## bilayer of GaSe-type Ga2SSe (S-Ga-Ga-Se from the bottom) on GaSe in AbbA AbbA stacking, sites labeled bottom to top, uppercase for anions and lowercase for cations, strained to the same lattice parameter
r2SCAN+rVV10 results
remark: not checked against measurements
E − E(AbbA BccB): 68.18 meV per unit cell
van der Waals gap (distance between facing atomic planes): 3.903 angstrom
electrostatic potential difference (vacuum above minus vacuum below): 236.2 mV

## bilayer of GaSe-type GaInS2 (S-Ga-In-S from the bottom) in AbbA AbbA stacking, stacking listed bottom to top, anions in uppercase
optB86b-vdW results
remark: not checked against measurements
E − E(AbbA BccB): 76.80 meV per unit cell
van der Waals gap (distance between facing atomic planes): 3.688 angstrom
electrostatic potential difference (vacuum above minus vacuum below): -645.5 mV